{"formula": "2×1-reconstructed (100) face of silicon with each row consisting of identically oriented NH2–Si–Si–H dimers", "case": "band of the symmetric N-H stretch of NH2 bonded to Si (the lower in wavenumber of 2 such; one mode per cell) at the reacting site after the step N-H* + MoO2Cl2 → N-MoO2Cl* + HCl, computational cell 1.2 nm² in area", "xc": "PBEsol", "remark": "not checked against measurements; the product may have lower forms; rough, from few k-points", "absolute IR intensity A per cell (E ∥ surface, both directions summed) [km/mol]": 25}